Calculated properties

DFT (PBEsol) predicts that orthorhombic HfZrTi<sub>6</sub>Si<sub>8</sub> (Cmmm, orthorhombic) (remark: doubtful: the cell and its end members may not have kept one structure) has a ΔH<sub>mix</sub> relative to HfTi<sub>3</sub>Si<sub>4</sub> (Pmmm) and ZrTi<sub>3</sub>Si<sub>4</sub> (Pmmm) of 0.075 meV/atom.